DFT results

With r2SCAN ΔSCF on r2SCAN+rVV10 geometries, we obtain for an S atom (in a molecule with no bond to the surface; bonded to 2 C) of intact adsorbed thiophene on a-HfO2 functionalized with OH at 6.7 groups/nm² (coverage 0.84 per nm²) (remark: not checked against measurements; one small patch, and a learned potential made the glass) a core-level S 2p3/2 binding-energy shift (relative to S bonded to 2 C in gaseous thiophene) of -0.96 eV, an initial-state part of the S 2p3/2 shift (relative to S bonded to 2 C in gaseous thiophene) of 0.31 eV and a final-state (screening) part of the S 2p3/2 shift (relative to S bonded to 2 C in gaseous thiophene) of -1.27 eV.